Simulation summary

[r2SCAN] Pd12Pt3Al (P4/mmm): ⟨V_Bader⟩(Pd) = 15.0 Å³, ⟨V_Bader⟩(Pt) = 17.0 Å³, ⟨V_Bader⟩(Al) = 6.8 Å³
[r2SCAN] K3Tl2AcO6 (C2/m): ⟨V_Bader⟩(K) = 19.0 Å³, ⟨V_Bader⟩(Tl) = 17.3 Å³, ⟨V_Bader⟩(Ac) = 21.5 Å³, ⟨V_Bader⟩(O) = 15.6 Å³
[r2SCAN] Ti4Ta2In3C3 (C2/c): ⟨V_Bader⟩(Ti) = 10.1 Å³, ⟨V_Bader⟩(Ta) = 14.9 Å³, ⟨V_Bader⟩(In) = 24.5 Å³, ⟨V_Bader⟩(C) = 12.8 Å³
[r2SCAN+U] Tl2NpF6 (P42/mnm): ⟨V_Bader⟩(Tl) = 32.8 Å³, ⟨V_Bader⟩(Np) = 17.1 Å³, ⟨V_Bader⟩(F) = 18.5 Å³
[r2SCAN] AmZnSbO (P4/nmm): ⟨V_Bader⟩(Am) = 20.5 Å³, ⟨V_Bader⟩(Zn) = 15.7 Å³, ⟨V_Bader⟩(Sb) = 34.1 Å³, ⟨V_Bader⟩(O) = 13.0 Å³
[r2SCAN] CaY3Ir (P21/m): ⟨V_Bader⟩(Ca) = 20.8 Å³, ⟨V_Bader⟩(Y) = 30.3 Å³, ⟨V_Bader⟩(Ir) = 41.0 Å³
[r2SCAN] Bi4V2O11 (P21): ⟨V_Bader⟩(Bi) = 20.9 Å³, ⟨V_Bader⟩(V) = 7.6 Å³, ⟨V_Bader⟩(O) = 16.5 Å³
[r2SCAN] Pd3Cu2Ga (Cmmm): ⟨V_Bader⟩(Pd) = 15.9 Å³, ⟨V_Bader⟩(Cu) = 11.2 Å³, ⟨V_Bader⟩(Ga) = 11.1 Å³